- near-interface V_Ge in a SiO$_{2}$/Si$_{0.75}$Ge$_{0.25}$(110) stack (Si$_{0.75}$Ge$_{0.25}$ strained to the Si lattice), at a depth of 2.9 Å in the Si$_{0.75}$Ge$_{0.25}$ from interface 1, with 1 Ge + 3 Si as nearest neighbors: TASK (remark: one site in one model; one charge is only metastable; the defect moves or rebonds away from this site; a nearby site is lower; a lower state of another sort isn't counted; not converged with the cell's size; the same calculation in HSE06 missed its lab check) defect transition level (+2/+1) above E$_{V}$ of Si$_{0.75}$Ge$_{0.25}$ -0.38 eV
- P_Si + H near the HfO$_{2}$/SiO$_{2}$/Si$_{0.75}$Ge$_{0.25}$(001) interface, Si$_{0.75}$Ge$_{0.25}$ pseudomorphically strained to Si, 7.3 Å into Si$_{0.75}$Ge$_{0.25}$ from interface 1 (top (001) face of Si$_{0.75}$Ge$_{0.25}$, in contact with SiO$_{2}$): HSE06 hybrid DFT (remark: one site in one model; a metastable level; the passivant doesn't stay bonded at the defect; this method missed its lab check) defect transition level (+2/+1) above E$_{V}$ of Si$_{0.75}$Ge$_{0.25}$ 0.28 eV
- Pt on Si's site near the interface of pseudomorphic Si0.75Ge0.25 on Si(001), 2.1 Å into the Si0.75Ge0.25 from interface 1, at a site bonded to 4 Si: HISS (remark: one site in one model) defect transition level (+1/0) above E$_{V}$ of Si$_{0.75}$Ge$_{0.25}$ 0.07 eV, defect transition level (0/-1) above E$_{V}$ of Si$_{0.75}$Ge$_{0.25}$ 0.79 eV